Calculated properties

- GaN, point defect Ce_Ga, net charge +1 e: PBEsol shortest Ce–N distance around Ce (×3) 2.16 Å, Ce–N stretching force constant for the 3 nearest N neighbors 9.6 eV/Å², distance between Ce and its 4th closest N neighbour 2.21 Å, Ce–N stretching force constant for the 4th nearest N atom 8.0 eV/Å²